Computed values

* Ge3O2Se4 (P1, triclinic): DFT-HSE06 theoretical minimum direct band gap 2.493 eV
* Ag4CuPd (C2/m, monoclinic): r2SCAN+SOC formation energy from the elements 0.0 eV/atom
* RhV (P4/mmm, tetragonal): DFT-PBEsol θ_D from elastic constants 473.2 K
* AgAuS2 (C2/m, monoclinic): DFT-r2SCAN mean atomic volume 21 Å³/atom